DFT results

crystal  space group  method  hole effective mass m_h* harmonically averaged over directions [m_0]
ordered In0.4Sc0.2Al0.4N  R3m  r2SCAN meta-GGA  0.620
O6 Sc2 Sr1 Zr1  R32  GGA-PBE  0.878
In1 Li1 Se1 Te1  I212121  DFT-LDA  0.358
B2NP  P-6m2  r2SCAN+rVV10  0.126